Simulation summary

One B atom captured by the N monovacancy in MoN in #62 was studied in r²SCAN (remark: not checked against measurements), where its log10 of the vacancies per host atom needed to trap half of the B (100 °C) equals -58.6, its log10 of the vacancies per host atom needed to trap half of the B (400 °C) equals -32.4 and its log10 of the vacancies per host atom needed to trap half of the B (800 °C) equals -20.3.